Calculated properties

Calculations on a vacancy–Zn defect pair (V_{Ga}–Zn_{Ga}) in GaN (charge -1, spin 3/2, about C1 symmetry, nucleus: N with 2 Ga at 1.90 Å and 1 Zn at 1.97 Å, with the most spin) with r2SCAN on HSE06 geometries (remark: in a test radical the isotropic part was over 25% off the all-electron value) yield an isotropic ¹⁴N hyperfine coupling a of 20.1 MHz and an axial ¹⁴N hyperfine coupling b (A∥ = a + 2b) of 12.2 MHz.
With HSE06, we obtain for an O–B defect pair (O_{N}–B_{Al}) in AlN (charge 0, spin 1/2, about Cs symmetry, nucleus: N with 1 B at 1.59 Å and 3 Al at 1.92 Å, 1.59 Å from the atom with the most spin, mean of 2 alike) an isotropic ¹⁴N hyperfine coupling a of 12.5 MHz, an axial ¹⁴N hyperfine coupling b (A∥ = a + 2b) of 2.37 MHz, a quadrupole coupling eQVzz/h of ¹⁴N of 1.40 MHz, a field-gradient asymmetry η of 0.19, a net spin on the atom (in its Voronoi cell) of 0.051 electrons and a net s spin on the atom (in its PAW sphere) of 0.004 electrons.
With HSE06, we obtain for Mg on Si's site next to Si on N's site in beta-Si3N4 [P63/m] (charge -2, spin 1/2, on the N site with 3 Si at a mean 1.74 Å, about Cs symmetry, nucleus: N with 2 Si at 1.65 to 1.66 Å and 1 Mg at 1.95 Å, 2.8 Å from the atom with the most spin, mean of 2 alike) an isotropic ¹⁴N hyperfine coupling a of 13.8 MHz, an axial ¹⁴N hyperfine coupling b (A∥ = a + 2b) of 2.63 MHz, a quadrupole coupling eQVzz/h of ¹⁴N of 1.48 MHz, a field-gradient asymmetry η of 0.09, a net spin on the atom (in its Voronoi cell) of 0.052 electrons and a net s spin on the atom (in its PAW sphere) of 0.005 electrons.
Calculations on a vacancy–C defect pair (V_{N}–C_{B}) in cubic BN (charge +1, spin 1/2, about C3v symmetry, nucleus: N with 1 C at 1.47 Å and 3 B at 1.58 to 1.59 Å, 1.47 Å from the atom with the most spin, mean of 3 alike) with PBEsol on HSE06 geometries yield an isotropic ¹⁴N hyperfine coupling a of 1.34 MHz, an axial ¹⁴N hyperfine coupling b (A∥ = a + 2b) of 1.92 MHz, a quadrupole coupling eQVzz/h of ¹⁴N of 2.19 MHz and a net spin on the atom (in its Voronoi cell) of 0.025 electrons.